Computed values

| crystal | space group | system | functional | remark | result |
|---|---|---|---|---|---|
| Mg2Y2Cu | #72 | (110)-oriented surface, slab thickness = 11.5 Å | r2SCAN-L | - | mean density of states in a window of roughly ±0.2 eV centred on EF 1.086 states/eV per atom |
| CuPN2 | #122 | substitutional arsenic on the phosphorus site (As_P), 1 out of 10 | HSE | - | calculated widest DOS gap near the Fermi level EF 3.338 eV; calculated HOMO-LUMO energy gap ΔEHL 3.338 eV |
| Zn2GaNO2 | Cmc21 | (100) surface, 9.6 Å film | vdW-DF3-opt1 | - | calculated lowest direct band-gap energy E_dir 1.392 eV |
| Pt4Cu5 | I4/mmm | - | vdW-DF-C09 | doubtful: it includes the strain energy of another functional's geometry | heat of formation -0.1 eV per atom |
| CdZrF6 | #225 | (001)-oriented surface, slab thickness = 4.2 Å | HSE | - | VBM depth below vacuum 10.7 eV |
| Sr3LiIn2 | #10 | - | rev-vdW-DF2 | - | mean density of states in a window of roughly ±0.4 eV centred on EF 0.749 states/eV per atom |
| Ge4Se3Te | P21/m | sheet, 1 layer | r2SCAN+rVV10 | - | conduction band minimum below the vacuum level 3.3 eV |
| Ga2AlAsSb2 | #21 | substitutional tin on the arsenic site (Sn_As), dopant: Sn, 25% | HSE | - | calculated widest DOS gap near the Fermi level EF 0.375 eV; calculated HOMO-LUMO energy gap ΔEHL 0.000 eV |
| Cs4N6BrCl | Cmmm | - | HSE | - | ρ_calc 3.621 g/cm^3; mean distance to the closest neighbouring atom 2.306 Å; cell length a 8.987 Å; cell parameter along the b axis 8.989 Å; lattice constant c 8.299 Å; average nearest-neighbor distance around Br (CN = 18) 4.095 Å |
| WMo2S3Te3 | #8 | - | LDA | - | harmonic mean of the directional hole effective masses 0.965 mₑ |
| Ni6AlCu | C2/m | - | GGA-PBEsol | doubtful: it relaxed to a cell whose proportions differ from the given one's by over 8% | mean density of states in a window of roughly ±0.4 eV centred on EF 1.240 states/eV per atom; spin polarisation near the Fermi level -31.87 %; largest single-site spin moment (m_max) 0.367 μ_B |
| MgIr2In | #225 | neutral magnesium antisite on the indium site (Mg_In), 32-atom supercell, elemental reference states | PET-OMat-S (machine-learned potential) | - | E_f -0.1 eV |
| Mg2ZrFeRh4 | #123 | substitutional cadmium on the magnesium site (Cd_Mg) (site 2 of 2), 1 out of 8 | r2SCAN+rVV10 | doubtful: it includes the strain energy of another functional's geometry | ΔE_sub 0.5 eV |
| Hf2Ni2GaBi | #122 | - | r2SCAN+rVV10 | - | cell volume per atom 18 A^3/atom |
| Ca2MnI6 | R-3 | sheet, 2 layers | rVV10 | - | magnetic moment per atom 0.6 μB/atom |
| Cu2CdGeS3Se | #8 | (010)-oriented surface, slab thickness = 11.7 Å | HSE | - | VBM depth below vacuum 6.3 eV |
| TaWMo2N4 | #5 | neutral tungsten antisite on the molybdenum site (W_Mo) (site 1 of 2), 24-atom supercell, elemental reference states | PET-OMat-S (machine-learned potential) | - | E_f 0.4 eV |
| Cr2Hf2C3 | #12 | - | PET-OMat-S (machine-learned potential) | - | heat of formation -0.6 eV per atom |
| TiGe2O6 | C222 | - | revTPSS | - | heat of formation -2.0 eV per atom |
| Hf3B2Bi | #194 | neutral vacant bismuth site (Va_Bi), periodic cell with 36 atoms | r²SCAN | - | mean radial displacement of the defect's first coordination shell (positive outward) 0.008 Å; maximum atomic displacement in the host lattice 0.030 Å |
| SrSnF6 | Fm-3m | - | PBEsol+D3(BJ) | without LO-TO splitting | ω_max(Γ) 597 cm⁻¹ |
| CaFeO2 | #123 | - | AM05 | - | magnetic moment per atom 1.0 μB/atom |
| RuCu3Al6 | #156 | substitutional iron on the aluminum site (Fe_Al) (site 3 of 6), 1 out of 24 | r2SCAN+rVV10 | - | mean density of states in a window of roughly ±0.4 eV centred on EF 0.234 states/eV per atom; spin polarisation near the Fermi level -2.35 %; cell spin magnetic moment 3.744 μ_B; largest single-site spin moment (m_max) 3.261 μ_B |
| YAuO2 | #194 | - | r²SCAN | - | cell length a 3.555 Å; lattice constant c 12.07 Å; ρ_calc 7.992 g/cm^3; mean distance to the closest neighbouring atom 2.087 Å; shortest interatomic distance 2.023 Å |
| ordered Hf0.5Ti0.5B2 | #119 | (100)-oriented surface, slab thickness = 4.8 Å | r²SCAN | - | work function 4.8 eV |
| Y2PdAs2 | P63mc | Pt substituting for Pd, 1 in 8 | r²SCAN | doubtful | mean density of states in a window of roughly ±0.4 eV centred on EF 0.184 states/eV per atom |
| WTi2VC4 | - | (11-20) surface slab, roughly 8 Å in thickness, outermost Ti sites occupied by Nb | GGA-PBEsol | - | calculated electronic band gap 0.0 eV |
| ScSeCl | #59 | 2D form, number of layers: 2 | GW (G0W0@r2SCAN) | - | calculated electronic band gap 3.2 eV |
| NbMoWPt2Si6 | #8 | - | PET-OMAD-S (machine-learned potential) | - | bulk modulus 194 GPa |
| ordered Ni3Cu2Al0.5Ga0.5 | #12 | - | SevenNet-l3i5 (machine-learned potential) | - | θD from the mean sound velocity 294.9 K |
| ordered Ba0.5Sr0.5Te | #166 | (11-20)-oriented surface, slab thickness = 9.6 Å | r²SCAN | - | surface energy γ 0.6 J/m2 |
| LaRhGeO | P4/nmm | (100) surface, 4.1 Å film | r²SCAN | doubtful | work function 4.2 eV |